Q: What does ωB97X-D3(BJ) give for the reactant complex of the gas-phase abstraction Ta((CH3)3CN)(N(CH3)2)3 + OH → Ta((CH3)3CN)(CH3NCH2)(N(CH3)2)2 + H2O (S = 1/2)?
A: The C-H distance (bond that the reaction breaks) is 1.10 Å, the C-H Mayer bond order (bond that the reaction breaks) is 0.95, the O-H distance (bond that the reaction forms) is 2.22 Å and the O-H Mayer bond order (bond that the reaction forms) is 0.00.

Q: What does ωB97X-D3(BJ) give for F + Ta(CH3)3Cl2 → HF + Ta(CH2)(CH3)2Cl2 (abstraction, gas phase)?
A: The C-H distance (reacting bond in the first reactant) is 1.10 Å, the C-H Mayer bond order (reacting bond in the first reactant) is 0.93, the Hirshfeld charge on the Ta in the first reactant is 0.68 e and the Hirshfeld charge on the C at the reaction site in the first reactant is -0.27 e.

Q: What does ωB97X-D3(BJ) give for the transition state of the gas-phase abstraction Rh(MeCp)(chd) + Cl → Rh(cyclo[CH2CHCHCHCHCH])(MeCp) + HCl (doublet path; chd: 1,3-cyclohexadiene)?
A: The C-H distance (breaking bond) is 1.31 Å, the C-H Mayer bond order (breaking bond) is 0.50, the Cl-H distance (forming bond) is 1.65 Å and the Cl-H Mayer bond order (forming bond) is 0.44.

Task: estimate the ωB97X-D3(BJ) result for the gas-phase reaction Sc(N(CH3)2)3 + OH → Sc(CH3NCH2)(N(CH3)2)2 + H2O.
Answer: C-H distance (reacting bond in the first reactant) 1.11 Å, C-H Mayer bond order (reacting bond in the first reactant) 0.95, Hirshfeld charge on the Sc in the first reactant 0.68 e and Hirshfeld charge on the C at the reaction site in the first reactant -0.07 e